At the r2SCAN level, Zr4CoGa(110) surface (P4/mcc, no. 124) (9.2-Å-thick slab) shows a work function φ of 3.2 eV. According to PBEsol, a film with its surfaces parallel to the (001) planes of HfNb2Ge (slab thickness of about 8 Å, indexed in the ordered cell, Nb atoms nearest the surface replaced with Ta) has a work function φ of 4.4 eV. At the LDA level, Ti13Ni2(010) surface (P-1, no. 2) (12.8-Å-thick slab) shows a work function φ of 3.3 eV. According to HSE06, a substitutional Be impurity at the Ge site (Be(Ge)) in alpha-PbO2-type germania (1/16 substitution) (remark: doubtful: the k-mesh, or the interpolation on it, may be too coarse) has a calculated energy gap between occupied and unoccupied states of 0.124 eV. At the vdW-DF3-opt1 level, CaNi2Ga(10-10) surface (P63/mmc, no. 194) (10.6-Å-thick slab) shows a work function φ of 3.7 eV. At the HSE06+D3 level, a free-standing 2D crystal of PH4I (P4/nmm, no. 129) (number of layers: 1) shows an electron affinity χ of 1.9 eV. At the r2SCAN level, a substitutional B impurity at the C site (B(C)) (next to 3 Mn and 3 Ti) in MnTi3C2As2 (P3m1, no. 156) (1/8 substitution) shows a unit-cell edge length a of 3.204 angstrom, a unit cell dimension c of 11.56 angstrom, a mean distance between the dopant and its 6 nearest neighbours of 2.180 angstrom and a change in cell volume per atom of 0.604 %. According to HSE06, a neutral Pd vacancy (site 3 of 7) in Pd14CuBi (Amm2) (32-atom cell) has a N(E) within ~0.4 eV of EF of 0.928 states/eV per atom. According to DD-RSH-CAM, SrWO4 (C2/c) has a calculated largest Eg near the Fermi energy of 7.884 eV and a calculated energy gap between occupied and unoccupied states of 7.884 eV. According to HSE06, ZrTi4Ir (C2/m, no. 12) has a N(E) within ~0.2 eV of EF of 0.589 states/eV per atom. At the HSE06 level, MnCu3Al4(110) surface (P4/mmm, no. 123) (6.2-Å-thick slab) shows a N(E) within ~0.2 eV of EF of 0.257 states/eV per atom, a spin polarisation in the vicinity of the Fermi level of -24.25 % and a maximum site-projected spin moment of 4.132 Bohr magnetons. At the PBEsol level, a neutral Ge vacancy defect (v(Ge)) (site 2 of 3) in BaGe6 (P21/m, no. 11) (periodic cell with 28 atoms) shows a N(E) within ~0.4 eV of EF of 0.285 states/eV per atom. According to HSE06, Zr3Fe2Rh(101) surface (P4/mmm, no. 123) (12.0-Å-thick slab) has a magnetic moment per atom of 0.4 μB/atom. At the vdW-DF-cx level, Ca2Mg3Ir(10-10) surface (P63/mmc, no. 194) (10.2-Å-thick slab) (remark: doubtful: it includes the strain energy of another functional's geometry) shows a specific surface energy of 1.0 J/m². At the HSEsol level, BaRh2Zn(11-20) surface (R-3m, no. 166) (6.6-Å-thick slab) (remark: doubtful: it includes the strain energy of another functional's geometry) shows a specific surface energy of 1.1 J/m². At the rVV10 level, a substitutional C impurity at the Ge site (C(Ge)) in hexagonal GST-147 (1/4 substitution) shows a ΔE_sub of 4.3 eV. According to PBEsol+DMFT, Y2MnS4 (Cmc21, no. 36) (remark: not the ground state) has a maximum dynamically screened moment of a d shell in the paramagnetic state of 4.765 Bohr magnetons and a max. d-shell μ_inst of 4.789 Bohr magnetons. At the AM05 level, Sr2Au3Ga6(10-10) surface (P-62m, no. 189) (6.8-Å-thick slab) shows a N(E) within ~0.2 eV of EF of 0.404 states/eV per atom. At the r2SCAN level, a substitutional Li impurity at the Cu site (Li(Cu)) in Ag5Cu (P-3m1, no. 164) (1/4 substitution) shows a unit-cell edge length a of 2.882 angstrom, a unit cell dimension c of 13.75 angstrom, a mean distance between the dopant and its 12 nearest neighbours of 2.791 angstrom and a change in cell volume per atom of 0.579 %. According to PBEsol+SOC, GdLuO3(001) surface (Pnma, no. 62) (8.4-Å-thick slab) has a specific surface energy of 1.3 J/m². According to SevenNet-0 (machine-learned potential), a substitutional As impurity at the Se site (As(Se)) (site 4 of 6) in MgCd3Zn2Se6 (Cm, no. 8) (1/18 substitution) has a ΔE_sub of 1.6 eV. At the r2SCAN level, CoNiInSb(100) surface (P21, no. 4) (4.9-Å-thick slab) shows a specific surface energy of 0.5 J/m². At the r2SCAN+D4 level, a neutral Cd-on-Zn antisite (site 6 of 7) in CdZn7S6Se2 (P3m1) (48-atom cell) shows a calculated largest Eg near the Fermi energy of 1.822 eV and a calculated energy gap between occupied and unoccupied states of 1.822 eV. According to PBEsol, the (110) surface of Li8Pb3 (C2/m) (12.1 Å film) has a work function φ of 3.4 eV. According to HSE06, Ag2CdSiS3Se (Cm) has an effective mass of electrons of 0.20 mₑ. According to PET-OMat-S (machine-learned potential), BaCoGe(101) surface (P4/nmm, no. 129) (14.8-Å-thick slab) has a specific surface energy of 0.5 J/m². At the HSE06 level, Mg2CdZnTe4(11-20) surface (R3m, no. 160) (11.2-Å-thick slab) shows an ionisation energy of 6.0 eV. At the HSEsol level, CuAuSn(110) surface (F-43m, no. 216) (4.3-Å-thick slab) (remark: doubtful) shows a N(E) within ~0.2 eV of EF of 0.578 states/eV per atom. At the r2SCAN level, NbSi (P213, no. 198) shows a unit-cell edge length a of 5.044 angstrom. According to HSE06, Cs3CdCl5 (I4/mcm) has a calculated largest Eg near the Fermi energy of 4.941 eV and a calculated energy gap between occupied and unoccupied states of 4.941 eV. According to PBEsol, a free-standing 2D crystal of Bi2Sb2S3Te3 has an ionisation energy of 5.1 eV. At the r2SCAN+D3(BJ) level, a sheet of IrPS3Se (C2/m) (1 layer) shows an E_form of -0.3 eV per atom.